DFT results

Q: What does r2SCAN+rVV10//rev-vdW-DF2 give for scission of surface-bound W(CO)2 into surface-bound W(CO) and CO on W(110) (remark: this method puts whole depositions too far uphill)?
A: The energy of reaction with all species adsorbed separately is 0.82 eV.

Q: What does rev-vdW-DF2 give for the reaction HBr* → Br* + H* on Si-terminated C54-TiSi2(111) precovered with 8.8 Br per nm² (1.36 nm² cell) (remark: not checked against measurements; the surface itself rearranges; an adsorbed state may be short-lived; the layer has a lower arrangement that the search missed; the search may have missed a lower arrangement of the layer; may include a further rebuilding of the surface; the layer is metastable)?
A: The energy of reaction with all species adsorbed separately is -1.19 eV.

Q: What does rev-vdW-DF2 give for the reaction Ru(CH2CHCHCH2)(PhEt)* + O* → Ru(CH2CHCCH2)(PhEt)* + OH* on Ru(10-15) (PhEt: ethylbenzene) (remark: this method puts whole depositions too far uphill)?
A: The energy of reaction with all species adsorbed separately is -1.05 eV.

Task: estimate the rev-vdW-DF2 result for the TiHN(a) → TiH(a) + N(a) step on the TiN(100) slab with a terminating layer of N and Ti atoms (remark: this method puts whole depositions too far uphill).
Answer: energy of reaction with all species adsorbed separately 3.10 eV

Q: What does rev-vdW-DF2 give for the reaction Rh(Me-amd)(CO)2* → Rh(CO)2* + Me-amd* on Al/Rh-terminated RhAl(110) (Me-amd: N,N'-dimethylacetamidinate) (remark: this method puts whole depositions too far uphill)?
A: The energy of reaction with all species adsorbed separately is -0.73 eV.

Q: What does HSE06-D3(BJ)//r2SCAN+rVV10 give for the reaction N-H* + Mo(NMe2)4 → N-Mo(NMe2)3* + HNMe2 (Mo(NMe2)4 = tetrakis(dimethylamido)molybdenum) on AlN(0001) with a mixed 3:1 NH2:NH3 termination, one group on every top Al atom (1.00 nm² cell) (remark: not checked against measurements; the polar slab has an unscreened field)?
A: The annealed-surface reaction energy, separated reactants to separated products is -0.38 eV.

Q: What does r2SCAN+rVV10//rev-vdW-DF2 give for the reaction of adsorbed MoCl5 with adsorbed Si(CH3)3 to form adsorbed MoCl4 and SiCl(CH3)3 on Mo(110) (remark: this method puts whole depositions too far uphill)?
A: The energy of reaction with all species adsorbed separately is 0.48 eV.

Task: estimate the ωB97M-V//r2SCAN+rVV10 with a CCSD(T) cluster correction result for the reaction SiH2(g) + H* → SiH3* (insertion in a surface bond) at a surface Si atom on Si(001)-2x1:H containing one C atom in the subsurface position right below the reaction site (2.36 nm² cell) (remark: not checked against measurements; a structure isn't fully relaxed).
Answer: ΔE_rxn from the separated reactants to the product -2.70 eV

Task: estimate the optB88-vdW//rev-vdW-DF2 result for the dissociation of BHOC(CF3)(CHC(CF3)(O))* into hfac* and BH* on the Ir(111) surface (hfac: hexafluoroacetylacetonate) (remark: not checked against measurements).
Answer: energy of reaction with all species adsorbed separately 0.23 eV

Task: estimate the rev-vdW-DF2 on r2SCAN+rVV10 geometries result for the reaction Si-Si + H2O → Si-OH + H-Si of one molecule with one Si-Si bond in silicon-rich hydrogenated amorphous silicon nitride (SiN:H) with 13% H (modelled as Si52N56H16) (at one 2.5 Å bond picked as typical, with the attacked Si bonded to 3 N and 1 Si, and the leaving Si to 3 N and 1 Si at angles of 81°, 109° and 133° to the bond) (remark: the same calculation in r2SCAN+rVV10 missed its lab check on reaction energies; the glass is a bond-switching model; the attacked bond doesn't fully break).
Answer: energy of the product minus that of the free molecule plus the empty glass -0.15 eV

Task: estimate the rev-vdW-DF2//r2SCAN+rVV10 result for the reaction MoF6 → MoF5* + F* on amorphous Al2O3 with 7.2 F per nm² (1.11 nm² cell) (remark: not checked against measurements; one patch of a glass that a learned potential made; the slab has a lower form).
Answer: reaction energy before product desorption, relative to the separated reactants -1.72 eV

Q: What does r2SCAN+rVV10//rev-vdW-DF2 give for the cleavage of adsorbed CNH2 into NH2* and C* at the CsCl-type RuSi(110) surface terminated by Ru and Si atoms (remark: not checked against measurements)?
A: The energy of reaction with all species adsorbed separately is 0.35 eV.

Q: What does HSE06-D3(BJ)//r2SCAN+rVV10 give for the reaction O-H* + RuCp2 → O-Ru(C5H5)* + CpH (RuCp2 = bis(cyclopentadienyl)ruthenium) at a full inhibitor layer of butylphosphonic acid (bound by BuPO3H2 + OH* → PC4H10O3* + H2O; 3.4 per nm²), less one molecule per cell, on amorphous SiO2 with 4.1 OH per nm² (1.45 nm² cell) (remark: not checked against measurements; one patch of a glass that a learned potential made; the slab has a lower form)?
A: The reaction energy before product desorption, relative to the separated reactants is 0.95 eV.

Q: What does optB88-vdW//r2SCAN+rVV10 give for the reaction aniline → NHPh* + H* (by N-H scission) on OH-terminated a-MoO3 (4.1 OH/nm²) as a model for molybdenum native oxide (1.46 nm² cell) (remark: not checked against measurements; one patch of a glass that a learned potential made)?
A: The reaction energy before product desorption, relative to the separated reactants is -0.59 eV.

Task: estimate the rev-vdW-DF2 result for CH2CC(ads) → CHCC(ads) + H(ads) on CoAl(110) with mixed Al/Co termination (remark: not checked against measurements).
Answer: energy of reaction with all species adsorbed separately 0.03 eV

Q: What does rev-vdW-DF2 give for the reaction HI* → H* + I* on Si-terminated tetragonal MoSi2(112) (remark: not checked against measurements)?
A: The energy of reaction with all species adsorbed separately is -1.78 eV.

Q: What does RPBE//rev-vdW-DF2 give for the reaction SiBr2I* → SiBrI* + Br* on Si-terminated HfSi(210) (axes b < c < a) (remark: not checked against measurements)?
A: The energy of reaction with all species adsorbed separately is -0.36 eV.

Task: estimate the RPBE//r2SCAN+rVV10 result for the reaction O-H* + (O)2Hf(NMe2)2* → (O)3Hf(NMe2)* + HNMe2 (later ligand exchange; following O-H* + Hf(NMe2)4 → O-Hf(NMe2)3* + HNMe2 and then O-H* + O-Hf(NMe2)3* → (O)2Hf(NMe2)2* + HNMe2; the grafted Hf is bonded to four O of the surface) on hydroxylated monoclinic HfO2(-111) with 2.3 terminal and 2.3 bridging OH/nm² (1.31 nm² cell) (remark: not checked against measurements; the initial surface has a lower form).
Answer: overall reaction energy to separated products, best site found -0.41 eV

Task: estimate the RPBE//r2SCAN+rVV10 result for the etch step (*Si)2(*SiCl)Si• + CF3I(g) → (*Si)2(*SiCl)SiI + CF3(g) (the dangling bond taking I from CF3I) on Cl/Si(100)-(2×1) with Cl-Si-Si-Cl dimers (1.18 nm² cell) (remark: not checked against measurements).
Answer: ΔE (separated reactants → separated products) -0.16 eV, ΔE (separated reactants → adsorbed products) -0.10 eV and desorption energy of the gas-phase product -0.07 eV

Task: estimate the RPBE//rev-vdW-DF2 result for CH3O* → HCHO* + H* on Rh(211) (remark: not checked against measurements).
Answer: energy of reaction with all species adsorbed separately 0.00 eV

Task: estimate the r2SCAN+rVV10//rev-vdW-DF2 result for AlBrI(ads) → AlI(ads) + Br(ads) on Al3Sc(111) with mixed Al/Sc termination (remark: this method puts whole depositions too far uphill).
Answer: energy of reaction with all species adsorbed separately -0.21 eV

Q: What does optB88-vdW//rev-vdW-DF2 give for the reaction CH* → C* + H* on Al-terminated Al3Ta(110) (remark: not checked against measurements)?
A: The energy of reaction with all species adsorbed separately is 1.20 eV.

Task: estimate the RPBE//rev-vdW-DF2 result for the reaction Al(CH3)Br2* → Al(CH3)Br* + Br* on Al-terminated Al3Ti(110) (remark: this method puts whole depositions too far uphill).
Answer: energy of reaction with all species adsorbed separately 0.05 eV

Task: estimate the optB88-vdW//rev-vdW-DF2 result for Cp(ads) → cyclo[CCHCHCHCH](ads) + H(ads) on the Si-terminated (110) surface of Mo3Si (remark: not checked against measurements).
Answer: energy of reaction with all species adsorbed separately 0.10 eV

Task: estimate the rev-vdW-DF2 result for the elementary step SiClF2* + * → SiF2* + Cl* on tetragonal WSi2(112) with Si termination (remark: not checked against measurements).
Answer: energy of reaction with all species adsorbed separately -0.23 eV

Q: What does rev-vdW-DF2 on r2SCAN+rVV10 geometries give for the reaction Si-N + HCl → Si-Cl + H-N of one molecule with one Si-N bond in a-SiOCN containing 11 at.% H (Si40O40N18C10H14 cell) (at one 1.72 Å bond picked as typical, with the attacked Si bonded to 2 O and 2 N, and the leaving N to 3 Si at angles of 122° and 127° to the bond) (remark: the same calculation in r2SCAN+rVV10 missed its lab check on reaction energies; the glass is a bond-switching model; the attacked bond doesn't fully break)?
A: The energy of the product minus that of the free molecule plus the empty glass is 1.19 eV.

Q: What does rev-vdW-DF2 give for the reaction Cu(hfac)(vtms)* → Cu(vtms)* + hfac* on Cu(111) (hfac: hexafluoroacetylacetonate, vtms: vinyltrimethylsilane, SiC5H12) (remark: this method puts whole depositions too far uphill)?
A: The energy of reaction with all species adsorbed separately is 0.30 eV.

Task: estimate the r2SCAN on r2SCAN+rVV10 geometries result for the reaction Al-O + H2O → Al-OH + H-O of one molecule with one Al-O bond in amorphous phase of HfAl2O5 (lowest found in a search over such bonds) (remark: the same calculation in r2SCAN+rVV10 missed its lab check on reaction energies; a learned potential made the glass; the search is unsure in glasses with a metal; the attacked bond doesn't fully break).
Answer: energy of the product minus that of the free molecule plus the empty glass -0.65 eV

Q: What does rev-vdW-DF2 on r2SCAN+rVV10 geometries give for the reaction Si-N + HF → Si-F + H-N of one molecule with one Si-N bond in amorphous phase of Si3N4 (at one 1.78 Å bond picked for a low transition state, with the attacked Si bonded to 4 N, and the leaving N to 3 Si at angles of 116° and 125° to the bond) (remark: the same calculation in r2SCAN+rVV10 missed its lab check on reaction energies; a learned potential made the glass; the attacked bond doesn't fully break)?
A: The energy of the product minus that of the free molecule plus the empty glass is -0.19 eV.

Task: estimate the RPBE//rev-vdW-DF2 result for CCCCC* dissociation into CCCC* and C* on the Al/Ni-terminated NiAl(110) surface (remark: not checked against measurements).
Answer: energy of reaction with all species adsorbed separately 0.58 eV

Q: What does optB88-vdW//rev-vdW-DF2 give for H2_ads + Cl_ads -> HCl_ads + H_ads on NiSi(111) (mixed Ni/Si-terminated) (remark: not checked against measurements)?
A: The energy of reaction with all species adsorbed separately is 0.78 eV.

Q: What does RPBE//rev-vdW-DF2 give for CF3* → CF2* + F* on Co(0001) (remark: not checked against measurements)?
A: The energy of reaction with all species adsorbed separately is -0.46 eV.